Calculated properties

| Crystal | Theory | Remark | Result |
|---|---|---|---|
| Lu(0001) on top of Rb2O(111) | r²SCAN+rVV10 | this method failed a lab check: work of separation | work of separation 0.319 J m⁻² |
| Zr2InN(10-10) on top of Ba2OTe(001) | r²SCAN+rVV10 | this method failed a lab check: work of separation | work of separation 0.432 J m⁻² |
| bilayer ZrTe | r²SCAN+rVV10 | this method failed a lab check: work of separation | work of separation 0.489 J m⁻² |
| LaSe(100) on top of La2SiO5(010) | r²SCAN+rVV10 | this method failed a lab check: work of separation | work of separation 0.929 J m⁻² |
| SrHfO3(001) on top of P(010) | r²SCAN+rVV10 | - | work of separation 0.411 J m⁻²; shortest film–substrate distance 2.85 Å; dipole-induced potential shift at the interface 0.0750 eV |
| R-3c Cr2O3(01-12) on F-43m SiC(110) | r²SCAN+rVV10 | - | work of separation 2.03 J m⁻²; shortest film–substrate distance 1.47 Å; dipole-induced potential shift at the interface -1.43 eV |
| InS(010) on top of Sr2NI(10-14) | r²SCAN+rVV10 | - | work of separation 0.916 J m⁻²; shortest film–substrate distance 2.30 Å; dipole-induced potential shift at the interface 3.43 eV |
| ScPO4(110) on top of rhombohedral Ga2O3(01-12) | r²SCAN+rVV10 | - | work of separation 0.727 J m⁻²; shortest film–substrate distance 1.94 Å; dipole-induced potential shift at the interface 0.688 eV |
| Au(111) on top of NiSb(10-10) | r²SCAN+rVV10 | - | work of separation 1.58 J m⁻²; shortest film–substrate distance 2.65 Å; ΔΦ (Au relative to NiSb) 0.427 eV |
| Ir(111) on a BeAl2O4(100) substrate | r²SCAN+rVV10 | this method failed a lab check: a work of adhesion's change between two substrates | work of separation 1.50 J m⁻²; work of adhesion (limited to the metal's work of cohesion) 1.50 J m⁻²; wetting angle 119 deg |
| I4/mmm Rb2HgO2(001) on Fm-3m NaBr(100) | r²SCAN+rVV10 | - | work of separation 0.272 J m⁻²; shortest film–substrate distance 3.29 Å; dipole-induced potential shift at the interface -1.66 eV |
| TiSe(10-10) on top of δ-NbN(100) | r²SCAN+rVV10 | - | work of separation 1.19 J m⁻²; shortest film–substrate distance 1.93 Å; ΔΦ (TiSe relative to NbN) 1.11 eV |
| W(110) on a TaC(110) substrate | r²SCAN+rVV10 | - | work of separation 5.48 J m⁻²; work of adhesion (limited to the metal's work of cohesion) 5.48 J m⁻²; wetting angle 66.4 deg; metal–substrate distance 1.96 Å |
| Cmce CoGe2(201) on Fm-3m Ir(110) | r²SCAN+rVV10 | - | work of separation 4.40 J m⁻²; shortest film–substrate distance 2.42 Å; ΔΦ (CoGe2 relative to Ir) -0.257 eV |
| BaO(100) on top of c-BN(100) | r²SCAN+rVV10 | - | work of separation 2.36 J m⁻²; shortest film–substrate distance 1.39 Å; dipole-induced potential shift at the interface -3.31 eV |
| PbS(100) on top of CaPdF6(11-20) | r²SCAN+rVV10 | - | work of separation 1.04 J m⁻²; shortest film–substrate distance 2.23 Å; dipole-induced potential shift at the interface -2.45 eV |
| Pm-3m SrTiO3(100) on P-4m2 AlGaAs2(001) [zincblende (100)], fit 2 | r²SCAN+rVV10 | - | work of separation 1.33 J m⁻²; shortest film–substrate distance 1.86 Å; dipole-induced potential shift at the interface -0.558 eV |
| Pca21 ZrO2(110) on Fm-3m Cs2ZrCl6(110) | r²SCAN+rVV10 | - | work of separation 0.386 J m⁻²; shortest film–substrate distance 2.65 Å; dipole-induced potential shift at the interface -0.0543 eV |
| Ag3Sn(001) on top of hexagonal La(0001) | r²SCAN+rVV10 | - | work of separation 2.10 J m⁻²; shortest film–substrate distance 2.99 Å; ΔΦ (Ag3Sn relative to La) 1.08 eV |
| Ni2In3(01-11) on top of TeO2(101) | r²SCAN+rVV10 | this method failed a lab check: work of separation | work of separation 0.922 J m⁻² |
| CdCN2(01-12) on top of cubic CdS(110) | r²SCAN+rVV10 | - | work of separation 0.459 J m⁻²; shortest film–substrate distance 2.36 Å; dipole-induced potential shift at the interface -0.258 eV |
| TiNiSn(110) on top of SrIn2P2(10-10) | r²SCAN+rVV10 | - | work of separation 1.80 J m⁻²; shortest film–substrate distance 2.17 Å; dipole-induced potential shift at the interface 1.25 eV |
| Xe(100) on top of Ca4Al6O13(100) | r²SCAN+rVV10 | - | work of separation 0.151 J m⁻²; shortest film–substrate distance 3.40 Å; dipole-induced potential shift at the interface -0.224 eV |
| Ge4As2Te7(0001) on top of rhombohedral Al2O3(0001) | r²SCAN+rVV10 | - | work of separation 0.470 J m⁻²; shortest film–substrate distance 2.92 Å; dipole-induced potential shift at the interface -0.961 eV |
| Ta2C(0001) on top of Ru(0001) | r²SCAN+rVV10 | - | work of separation 6.16 J m⁻²; shortest film–substrate distance 2.52 Å; ΔΦ (Ta2C relative to Ru) -0.0911 eV |
| C2/c Nb2O5(100) on R-3c AlF3(0001) | r²SCAN+rVV10 | - | work of separation 1.37 J m⁻²; shortest film–substrate distance 1.76 Å; dipole-induced potential shift at the interface -1.85 eV |
| CuPd(110) on a SrO-ended SrTiO3(001) substrate | r²SCAN+rVV10 | this method failed a lab check: a work of adhesion's change between two substrates | work of separation 1.01 J m⁻²; work of adhesion (limited to the metal's work of cohesion) 1.01 J m⁻²; wetting angle 119 deg |
| Ge2Sb2Te5(0001) on top of tetragonal HfO2(101) | r²SCAN+rVV10 | - | work of separation 0.332 J m⁻²; shortest film–substrate distance 3.23 Å; dipole-induced potential shift at the interface -0.138 eV |
| I-42m Zr3GeO8(101) on P-4m2 Ga2AsP(100) [zincblende (110)] | r²SCAN+rVV10 | - | work of separation 1.07 J m⁻²; shortest film–substrate distance 1.97 Å; dipole-induced potential shift at the interface -1.34 eV |
| Mo(111) on top of Au(111) | r²SCAN+rVV10 | - | work of separation 3.42 J m⁻²; shortest film–substrate distance 2.71 Å; ΔΦ (Mo relative to Au) -1.26 eV |
| R-3c Cr2O3(10-11) on R-3c Fe2O3(10-11), fit 3 | r²SCAN+rVV10 | - | work of separation 4.27 J m⁻²; shortest film–substrate distance 1.95 Å; dipole-induced potential shift at the interface -0.394 eV |
| HfTe2(0001) on top of BaMoO3(100) | r²SCAN+rVV10 | - | work of separation 0.948 J m⁻²; shortest film–substrate distance 3.30 Å; ΔΦ (HfTe2 relative to BaMoO3) 3.24 eV |